Computed values

When a single Al adatom on Pt(111) with both in-plane lattice constants reduced by 3% is calculated with r2SCAN+rVV10 (remark: probably depends on the cell's size), the shortest adatom–Pt bond length at the global-minimum site is 2.39 Å, the height h at the preferred adsorption site, above the top atom of the clean surface is 1.94 Å, the q_Bader at the most stable adsorption site is 1.49 e and the magnitude of the adatom's Hirshfeld magnetic moment (spin only) at the lowest-energy site is 0.00 μB.